First-principles data

* CdI2, sheet, +2% biaxial strain in its plane: PBEsol CBM effective mass 0.47 m_e
* Al1 As2 Ga2 Sb1 (space group P3m1): r2SCAN (remark: doubtful: the gap is so narrow that the bands may be inverted) CBM effective mass 0.07 m_e